formula & case & method & remark & result \\
\hline
reaction N2H4* → 2 NH2* on Ir(111) precovered with 1.9 hfac per nm² & 1.61 nm² cell, hfac: hexafluoroacetylacetonate & r2SCAN+rVV10//rev-vdW-DF2 & the same calculation in rev-vdW-DF2 missed its lab check on clean surfaces' barriers; the layer rearranges into a higher form than its reference, and a lower one may exist; the barrier may be too low, as DFT didn't follow the whole path & reverse activation barrier from the separately adsorbed products 1.60 eV \\
surface step Si$_{2}$H$_{6}$* + Cl* → SiH$_{3}$SiH$_{2}$* + HCl* on the Ni/Si-terminated NiSi(111) surface at a preadsorbed Cl coverage of 6.9 nm⁻² & 1.16 nm² cell & rev-vdW-DF2 & this method missed its lab check on clean surfaces' barriers; the surface itself rearranges & reverse activation barrier from the separately adsorbed products 1.01 eV \\
elementary step CH$_{3}$C(CH$_{2}$)(CH$_{3}$)N* → CH$_{3}$C(CH$_{2}$)CH$_{3}$* + N* on the Si-terminated (110) surface of Mo$_{3}$Si at a preadsorbed Si coverage of 14.8 nm⁻² & 1.35 nm² cell & optB88-vdW//rev-vdW-DF2 & the same calculation in rev-vdW-DF2 missed its lab check on clean surfaces' barriers; the surface itself rearranges; the layer rearranges into a higher form than its reference, and a lower one may exist; an adsorbed state may be short-lived; the layer rearranges into a lower form than its reference; the layer has a lower arrangement that the search missed; the barrier may be too low, as DFT didn't follow the whole path & reverse activation barrier from the separately adsorbed products 1.32 eV \\
the reaction cyclo[C(CHCH2)CHCHCHCH]* → cyclo[C(CCH2)CHCHCHCH]* + H* on Ru/Si-terminated CsCl-type RuSi(110) precovered with 14.4 Si per nm² & 0.97 nm² cell & rev-vdW-DF2 & this method missed its lab check on clean surfaces' barriers; the surface itself rearranges; the barrier may be too high, as the path starts above the reactants' lowest state; the layer rearranges into a higher form than its reference, and a lower one may exist & reverse activation barrier from the separately adsorbed products 1.29 eV \\
SiH$_{2}$Cl$_{2}$* → SiHCl$_{2}$* + H* on the Si-terminated CoSi$_{2}$(111) surface with 3.6 CO/nm² preadsorbed & 1.12 nm² cell & RPBE//rev-vdW-DF2 & - & reverse activation barrier from the separately adsorbed products 1.10 eV; transition-state energy relative to the gas-phase reactant 1.21 eV \\
the reaction Ni(PF3)* → Ni* + PF3* on Ni-terminated δ-Ni2Si(100) (axes b < a < c) precovered with 8.6 SiCl per nm² & 1.05 nm² cell & r2SCAN+rVV10//rev-vdW-DF2 & the same calculation in rev-vdW-DF2 missed its lab check on clean surfaces' barriers; the layer rearranges into a lower form than its reference; the layer has a lower arrangement that the search missed; the layer rearranges into a higher form than its reference, and a lower one may exist & reverse activation barrier from the separately adsorbed products 0.84 eV \\
bond-breaking step CH$_{3}$OH* → CH$_{2}$OH* + H* on oxygen-precovered molybdenum (110), 10.7 O nm⁻² & 1.12 nm² cell & r2SCAN+rVV10//rev-vdW-DF2 & the same calculation in rev-vdW-DF2 missed its lab check on clean surfaces' barriers; the layer rearranges into a lower form than its reference; the layer has a lower arrangement that the search missed & reverse activation barrier from the separately adsorbed products 1.08 eV \\
reaction HI* → H* + I* on Si-terminated TaSi$_{2}$(10-12) precovered with 7.9 Si per nm² & 1.53 nm² cell & rev-vdW-DF2 & this method missed its lab check on clean surfaces' barriers; the surface itself rearranges & reverse activation barrier from the separately adsorbed products 1.10 eV \\
SiH$_{3}$CH$_{3}$* → SiH$_{2}$CH$_{3}$* + H* on F-precovered, Si-terminated tetragonal MoSi$_{2}$(112) (16.9 F/nm²) & 1.24 nm² cell & optB88-vdW//rev-vdW-DF2 & the same calculation in rev-vdW-DF2 missed its lab check on clean surfaces' barriers; the surface itself rearranges; the layer rearranges into a higher form than its reference, and a lower one may exist; an adsorbed state may be short-lived; the layer has a lower arrangement that the search missed; may include a further rebuilding of the surface; only an estimate, as no saddle converged & reverse activation barrier from the separately adsorbed products 0.88 eV \\
scission of SiH$_{3}$CH$_{3}$* into CH$_{3}$* and SiH$_{3}$* on Si-terminated TiSi$_{2}$ (111) in the C54 structure, precovered with 17.6 Ti atoms per nm² & 1.36 nm² cell & r2SCAN+rVV10//rev-vdW-DF2 & the same calculation in rev-vdW-DF2 missed its lab check on clean surfaces' barriers; the program warned about an electronic state; an adsorbed state may be short-lived; the barrier may be far too high, as the path may not begin at the reactant's lowest pose; the path may rise further; only an estimate, as no saddle converged; further bonds break past the saddle & reverse activation barrier from the separately adsorbed products 2.24 eV \\
the reaction RhCp(CO)2* → Rh(cyclo[CCHCHCHCH])(CO)2* + H* on Rh(111) precovered with 5.7 CO per nm² & 1.57 nm² cell & optB88-vdW//rev-vdW-DF2 & the same calculation in rev-vdW-DF2 missed its lab check on clean surfaces' barriers; a ligand is bound by another atom than usual; an adsorbate's ring lies on the surface, and has nearly left its metal; the barrier may be too high, as the path starts above the reactants' lowest state & reverse activation barrier from the separately adsorbed products 1.35 eV \\
HCOOH* → CHOH* + O* on Ru(0001) precovered with 1.3 cod nm⁻² & 1.59 nm² cell, cod: 1,5-cyclooctadiene & RPBE//rev-vdW-DF2 & an adsorbed state may be short-lived & reverse activation barrier from the separately adsorbed products 0.91 eV \\
SiH$_{2}$I$_{2}$* → SiHI$_{2}$* + H* on the Si-terminated NbSi$_{2}$(10-12) surface with 7.8 CH$_{3}$O/nm² preadsorbed & 1.53 nm² cell & optB88-vdW//rev-vdW-DF2 & the same calculation in rev-vdW-DF2 missed its lab check on clean surfaces' barriers; the surface itself rearranges; includes a transfer of charge that depends on the cell, and is probably overstated; the barrier may be too high, as the path starts above the reactants' lowest state; the layer rearranges into a higher form than its reference, and a lower one may exist; the barrier may be too low, as DFT didn't follow the whole path & reverse activation barrier from the separately adsorbed products 1.11 eV \\
SiCl$_{2}$* → SiCl* + Cl* on O-precovered Co/Si-terminated CoSi(100) (10.2 O/nm²) & 1.17 nm² cell & RPBE//rev-vdW-DF2 & the surface itself rearranges; the layer rearranges into a lower form than its reference; an adsorbed state may be short-lived; the saddle has no imaginary mode on a rigid slab; counts from the reactant's rearranged layer; may include a further rebuilding of the surface; the top lies below the separated reactants or products & reverse activation barrier from the separately adsorbed products 0.25 eV \\
reaction SiF* → F* + Si* on Si-terminated tetragonal WSi2(112) precovered with 12.1 O per nm² & 1.24 nm² cell & rev-vdW-DF2 & this method missed its lab check on clean surfaces' barriers; the surface itself rearranges; the layer rearranges into a higher form than its reference, and a lower one may exist; may include a further rebuilding of the surface & reverse activation barrier from the separately adsorbed products 1.18 eV; transition-state destabilization relative to the clean surface, both energies referenced to the gas (positive = less stable) 0.40 eV \\
reaction SiH2I2* → SiHI2* + H* on Si-terminated IrSi(011) (axes b < a < c) precovered with 2.5 CH2CHCH2 per nm² & 1.57 nm² cell & r2SCAN+rVV10//rev-vdW-DF2 & the same calculation in rev-vdW-DF2 missed its lab check on clean surfaces' barriers; the layer rearranges into a higher form than its reference, and a lower one may exist & reverse activation barrier from the separately adsorbed products 2.28 eV \\